melt-quenched amorphous InGaZnO4 (quench rate 270 K/ps), O atom (bonded to 1 In, 2 Ga and 1 Zn; to 1 In and 2 Ga without the defect; 3.91 Å from the defect) at an O vacancy with one H 3.5 Å away (charge -1; as H on metal; the missing O was bonded to 1 In and 3 Zn; the metals nearest to the vacant site are In at 1.6 Å, In at 1.8 Å, Zn at 2.0 Å, Zn at 3.6 Å and In at 3.9 Å) | LAK on r2SCAN geometries (remark: such values missed their lab check; a learned potential made the glass; metals trap two of the electrons, and in HSE06 such forms are almost never as stable as charge +1; includes a lasting rearrangement of the glass) | C_Q(¹⁷O): 2.99 MHz
Na2Si2O5 (amorphous), one N2 molecule, at one cell's bottleneck, in a ring of 2 Na, 3 Si and 5 O atoms, centred 1.27 Å from the nearest atom of the undisturbed glass, closest contact N to Na 2.46 Å, at the transition state | r2SCAN+rVV10 (remark: a learned potential made the glass; bonds of the glass change; a lower path may be missing) | QTAIM charge of the molecule: -0.05 e | molecular bond distance d_mol: 1.112 Å | maximum atomic displacement of the glass: 1.86 Å | strain energy E_strain of the host glass: 0.89 eV | residual E_strain (gas removed): 0.25 eV
reaction Si2Cl6* → 2 SiCl3* on Ni/Si-terminated NiSi(010) (axes b < a < c) | harmonic transition-state theory on r2SCAN+rVV10//rev-vdW-DF2 (remark: the same calculation in rev-vdW-DF2 missed its lab check on barriers; a lower path, on which other bonds change too, may exist; DFT didn't follow the whole path) | log10 of the rate constant of the forward reaction in s⁻¹ at 200 °C: 9.8 | log10 of the rate constant of the forward reaction in s⁻¹ at 300 °C: 10.2 | log10 of the rate constant of the forward reaction in s⁻¹ at 400 °C: 10.5 | lg(k_rev/s⁻¹) at 300 °C, site-normalised, unit coverages: -6.5 | log10 of the reactive sticking probability at 300 °C: -1.6
solid Co(C8H15N2O)2 (C8H15N2O has SMILES CC([O-])=C(C)N=NC(C)(C)C), molecular crystal structure, sp. gr. P21212, primitive cell containing 6 f.u. | rev-vdW-DF2 | mean bond length ⟨d(Co–O)⟩: 1.913 Å | mean bond length ⟨d(Co–N)⟩: 1.910 Å | nearest H–H distance between neighbouring molecules: 2.02 Å | shortest intermolecular C···H distance: 2.73 Å | shortest intermolecular N···H distance: 2.74 Å | shortest intermolecular Co···C distance: 3.85 Å
ferroelectric orthorhombic HfO2, strontium–strontium defect pair (Sr_Hf–Sr_Hf), charge -1, spin 1/2, about C1 symmetry, nucleus: Sr with 8 O at 2.33 to 2.96 Å, part of the defect, 2.33 Å from the atom with the most spin | hybrid DFT (HSE06) (remark: the electron may be partly the host's own) | f-projected spin magnetization within the atom's PAW sphere: 0.003 electrons
baddeleyite (ZrO2), selenium incorporated on the oxygen sublattice (Se_O), 3-coordinate O site, mean O–Zr bond length 2.09 Å, spin-only moments 0 μB (charge +2) and 1 μB (charge +1), charge +2 in a higher-lying local minimum | HISS (remark: it has rearranged away from the named sites; one charge is never the lowest (negative U); the host also self-traps holes; such values missed their lab check) | E_em^vert (h⁺ capture, initial q = +1): 1.06 eV | vertical absorption energy for exciting a valence band electron to the defect at charge +2: 5.36 eV
H-terminated Si0.5Ge0.5(100)-(2×1) surface with one H per dimer atom, etch step (*Si)2(*SiH)GeF + HF(g) → (*Si)2GeF2 + *SiH2 (HF breaking the Ge-Si dimer bond), initial bond lengths at one Ge site: Ge–F 1.76 Å, Ge–Si 2.40, 2.41, 2.45 Å, cell area 1.22 nm² | transition-state theory on rev-vdW-DF2//r2SCAN+rVV10 (remark: r2SCAN+rVV10 missed its lab check on barriers; one random arrangement of the alloy) | log10(k/s⁻¹) from the adsorbed state at 25 °C: -11.6 | log10(k/s⁻¹) from the adsorbed state at 250 °C: -1.1 | log10(k/s⁻¹) from the adsorbed state at 600 °C: 4.4
AlN(10-14) slab in P63mc, wurtzite structure, 18.1 Å slab, relaxed in the 1×1 cell, cut between atomic planes 0.38 Å apart, with Al outermost on both sides | DFT (r2SCAN) (remark: the clean faces are a reconstruction, which may need heat to form; may depend on the slab's thickness) | electron work function (the lower of its 2 distinct values): 3.73 eV | electron work function (the higher of its 2 distinct values): 3.88 eV
H2O adsorbed on Mo(321) precovered with 1.2 PhEt per nm², 1.67 nm² cell, PhEt: ethylbenzene | rev-vdW-DF2 | shortest O-Mo distance (adsorbate O, surface Mo): 2.35 Å | longest O-H bond length in the adsorbate: 1.00 Å
MoSi2 in I4/mmm, Y impurity, Δμ_i ≤ 0 and vacancy E_f ≥ 0 as the only bounds on the rich limits, no limits from other compounds | RPBE on r2SCAN geometries (remark: the same calculation in r2SCAN missed its lab check; may not be converged with the cell's size; this route is in doubt) | equilibrium activation energy for diffusion by the Mo vacancy mechanism, relative to its most stable site (Mo-rich limit): 9.65 eV | Q (V_Mo mechanism, equilibrium, Si-rich, from the most stable site): 7.20 eV
amorphous 1:4:1 indium-gallium-zinc oxide, O atom (bonded to 1 In and 2 Ga; to 2 In and 2 Ga without the defect; 3.82 Å from the defect) at interstitial H (charge -1; as a hydroxyl; nearest metals Ga at 2.3 Å, Ga at 2.5 Å, Ga at 2.5 Å, Ga at 2.6 Å and Ga at 2.7 Å) | DFT (r2SCAN) (remark: such values missed their lab check; a learned potential made the glass; it may ionize in a larger cell; metals trap two of the electrons, and in HSE06 such forms are almost never as stable as charge +1) | C_Q(¹⁷O): 5.13 MHz | electric-field-gradient (EFG) asymmetry η: 0.57
wurtzite-structure GaN containing 12.5 at.% magnesium and 4.17 at.% molybdenum relative to total cations, zero external stress, single Ga40Mg6Mo2N48 SQS cell, concerted ferroelectric switching via layered hexagonal geometry | DFT (PBEsol) (remark: the same calculation in r2SCAN+rVV10 missed its lab check; real films switch at far lower fields) | theoretical intrinsic coercivity from the steepest slope of the polarization-reversal path, forward: 28.6 MV/cm | theoretical intrinsic coercivity from the steepest slope of the polarization-reversal path, backward: 29.1 MV/cm
tetragonal SrTiO3, osmium incorporated on the titanium sublattice (Os_Ti), charge +1, spin 3/2, about C1 symmetry, nucleus: O with 1 Os at 1.93 Å, 1 Ti at 2.06 Å and 2 Sr at 2.73 to 2.75 Å, 1.93 Å from the atom with the most spin | PBEsol on HSE06 geometries (remark: some of the distortion may be the host's own) | ¹⁷O isotropic hyperfine coupling constant: -0.87 MHz | ¹⁷O dipolar hyperfine coupling T (A∥ = a_iso + 2T): 4.32 MHz | C_Q(¹⁷O): -3.46 MHz | Voronoi atomic spin population ρ: 0.179 electrons
bare GaN(10-10) surface, one impact of a neutral 15 eV Ar atom, incident along the normal, aimed at a point 0.1 Å from the middle of the widest gap between the top atoms, on a line that passes 1.64 Å from N at the top and 1.73 Å from Ga 0.3 Å below the top, slab at 0 K, depths below the host's highest atom, negative above it | r2SCAN molecular dynamics (remark: one trajectory, not a mean) | E_k(slab) after 1.3 fs: 0.00 eV | E_k(slab) after 8.9 fs: 0.00 eV | E_k(slab) after 16.5 fs: 0.01 eV | E_k(slab) after 24.3 fs: 0.15 eV | E_k(slab) after 34.2 fs: 0.85 eV | E_k(slab) after 40 fs: 2.08 eV
hydroxylated α-Al2O3(0001) surface with 15.3 bridging OH groups per nm², loss peak (mostly the O-H stretch of OH bonded to two Al; the lower in wavenumber of 2 such) in the infrared difference spectrum (after less before, reacting groups only, field normal to the surface, 20 cm-1 line width) of the step O-H* + SiPh(OMe)3 → O-SiPh(OMe)2* + MeOH, 1.4 nm² per periodic cell | r2SCAN+rVV10 (remark: such values missed their lab check in r2SCAN+rVV10; the product may have lower forms) | harmonic vibrational wavenumber ν̃: 3819 cm-1
clean titanium (0001) surface, ordered monolayer of the amine C18H39N (R-NH2 → RNH2*, R = octadecyl), 3.85 × 10¹⁴ molecules/cm², 2 per cell | rev-vdW-DF2 (remark: this kind of calculation missed its lab check; r2SCAN+rVV10's magnetism here may be an artefact; such tilts were far too large; without spin, though the layer may be magnetic) | mean tilt angle θ of the tails relative to the surface normal: 49 °
tetragonal (P42/nmc) Hf0.5Zr0.5O2 with Pr on 18.8% of the cation sites and compensating vacancies on 4.69% of the O sites, stress-free, one quasi-random Hf13Zr13Pr6O61 cell | DFT (r2SCAN) (remark: the same calculation in r2SCAN+rVV10 missed its lab check; the tetragonal cell is distorted, and is tetragonal only on average; the cell is held, and may deform if free; nearer to cubic than to tetragonal) | one third of the trace of the static dielectric tensor at fixed strain: 29.8 | smallest principal component of the clamped static dielectric tensor: 27.0 | intermediate principal component of the static permittivity tensor (clamped): 29.4 | largest principal static dielectric constant at fixed strain: 33.0
the reaction RhCl(PF3)2* → Rh(PF3)2* + Cl* on Rh(100) | harmonic transition-state theory on RPBE//rev-vdW-DF2 (remark: a ligand is bound by another atom than usual; it probably has a faster way to split) | lg(k_rev/s⁻¹) at 300 °C, site-normalised, unit coverages: 11.0
CO2* → CO* + O* on Si-terminated Mo3Si(110) with 3.0 CO nm⁻² preadsorbed, slab cell with a surface area of 1.35 nm² | harmonic transition-state theory on rev-vdW-DF2 (remark: this method missed its lab check on clean surfaces' barriers) | log10 of the rate constant of the forward reaction in s⁻¹ at 200 °C: 8.9 | log10 of the rate constant of the forward reaction in s⁻¹ at 300 °C: 9.8 | log10 of the rate constant of the forward reaction in s⁻¹ at 400 °C: 10.5 | lg(k_rev/s⁻¹) at 300 °C, site-normalised, unit coverages: -0.9
product complex of the gas-phase protolysis Sc(MeCp)3 + CH3OH → Sc(CH3O)(MeCp)2 + MeCpH, singlet; MeCpH: 1-methylcyclopentadiene | ωB97X-D3(BJ) | ΔS(298 K, 1 bar) relative to separated reactants: -133.9 J/(mol K) | Hirshfeld charge of the first reactant fragment: 0.22 e
rock-salt MgO, nitrogen–scandium defect pair (N_O–Sc_Mg), defect charge of 0 | DFT (r2SCAN) (remark: such values missed their lab check, which had only other elements; the frozen core may make Mg's shifts 10 to 20% too large) | initial-state contribution to the Mg 2p XPS binding-energy shift from the pristine crystal, averaged over 2 atoms 2.3 Å from the defect centre: -0.28 eV | initial-state contribution to the Mg 2p XPS binding-energy shift from the pristine crystal, averaged over 2 atoms 2.4 Å from the defect centre: -0.28 eV | initial-state Mg 2p core-level binding energy shift relative to the pristine crystal for an atom 3.1 Å from the defect center: -0.36 eV
α-cristobalite SiO2 (101) with silanol number α_OH = 4.9 nm⁻² (single silanols), surface O atom (bonded to H and Si, and to Al of the adsorbate; 0.1 Å below the adsorbate-free surface's top heavy atom) beside the adsorbed product of the step O-AlMe2* + N2O → O-AlMe(OMe)* + N2 (earlier: AlMe3 monomer binds at O-H and loses Me as CH4), 0.61 nm⁻² coverage | r2SCAN+rVV10 (remark: the product may have lower forms) | O–H bond length: 0.97 Å | O–Si bond length: 1.69 Å | oxygen–aluminum bond distance to the adsorbate: 1.98 Å
BN in F-43m, N knock-on, one 32.6 eV recoil event along [-0.08 -1 -0.75] in a 184-atom cell at 0 K, 4-fold coordinated by B, launched 33° from the vector to a bonded neighbour, initial line of flight passing 0.4 Å from the N atom 2.5 Å ahead | r2SCAN molecular dynamics | displacement of the primary knock-on atom from its lattice site at 27.34 fs: 2.48 Å | displacement of the primary knock-on atom from its lattice site at 39.51 fs: 2.68 Å | displacement of the primary knock-on atom from its lattice site at 57.96 fs: 2.24 Å | displacement of the primary knock-on atom from its lattice site at 88.26 fs: 1.96 Å | displacement of the primary knock-on atom from its lattice site at 130.58 fs: 2.32 Å
NbAl3 in I4/mmm, chlorine at an interstitial site (Cl_i), alternative low-energy configuration, Cl coordinated to 3 Al and 2 Nb, 1.35 Å from the closest Al site of the defect-free lattice | DFT (r2SCAN) | q_Bader(Cl): -1.46 e | V_Bader(Cl): 17.3 Å³